Calculated properties

We ran HSE06+D3(BJ) on ordered TiS0.2Se1.8 [P3m1] and found that its calculated band gap is 0.0 eV.
We ran optPBE-vdW on a sheet of Hf4ZrSe10 (+1.5% biaxial strain in its plane) and found that its hole mass (harmonic mean over directions) is 0.192 m_e.